1. (001)-oriented eta-Sn4Au surface in Ccce, 9.8 Å slab: GGA-PBEsol surface energy per unit area 0.59 J m⁻²
2. monoclinic Rb2BaSn2Se4 (rubidium barium tin selenide) in C2/m, (100) face, 8.1 Å slab: r²SCAN surface energy per unit area 0.18 J m⁻²
3. Ti4Fe5Ga in P4/mmm, (101) surface, 11.4 Å film: r2SCAN+rVV10 (remark: doubtful: it includes the strain energy of another functional's geometry) surface energy per unit area 2.74 J m⁻²
4. (10-10)-oriented hexagonal intermetallic Nb2CuAl3 surface in P63/mmc, 4.4 Å slab: GGA-PBEsol surface energy per unit area 2.23 J m⁻²
5. CaAgGa4 in C2/m, (110) surface, 15.3 Å film: HSE (remark: doubtful: it includes the strain energy of another functional's geometry) surface energy per unit area 0.69 J m⁻²
6. (110)-oriented tetragonal Pt surface in I4/mmm, 7.1 Å slab: DFT-LDA (remark: doubtful: it includes the strain energy of another functional's geometry) surface energy per unit area 1.99 J m⁻²; vs experiment: Pt (phase not stated): mean surface energy 2.28 J/m² (at melting point)
7. AuAg3 in Cmcm, (001) surface, 9.4 Å film: GGA-PBEsol surface energy per unit area 0.98 J m⁻²
8. (11-20)-oriented trigonal MoCsTeO6 surface in P312, 5.4 Å slab: GGA-PBEsol surface energy per unit area 0.29 J m⁻²
9. (10-10)-oriented trigonal intermetallic TiNi3Zn2 surface in P-3m1, 7.1 Å slab: DFT-LDA (remark: doubtful: it includes the strain energy of another functional's geometry) surface energy per unit area 2.33 J m⁻²
10. trigonal PdNi2InSb (palladium nickel indium antimonide) in P3m1, (11-20) face, 8.4 Å slab: r2SCAN+rVV10 surface energy per unit area 1.36 J m⁻²
11. RbSrCl3 in Pnma, (001) surface, 7.6 Å film: r²SCAN surface energy per unit area 0.28 J m⁻²
12. monoclinic Y3CoTe (yttrium cobalt telluride) in P21/m, (010) face, 9.7 Å slab: GGA-PBEsol surface energy per unit area 1.20 J m⁻²
13. orthorhombic SrO2 (strontium oxide) in Immm, (010) face, 10.9 Å slab: GGA-PBEsol surface energy per unit area 0.82 J m⁻²
14. (010)-oriented orthorhombic La3GeS2 surface in Immm, 8.9 Å slab: MACE-MPA-0 (machine-learned potential) surface energy per unit area 0.62 J m⁻²
15. orthorhombic YWN2 (yttrium tungsten nitride) in Pnma, (001) face, 15.6 Å slab: vdW-DF (remark: doubtful: it includes the strain energy of another functional's geometry) surface energy per unit area 2.20 J m⁻²
16. (100)-oriented tetragonal intermetallic PtNi2Ga surface in I-4m2, 5.6 Å slab: r²SCAN surface energy per unit area 2.01 J m⁻²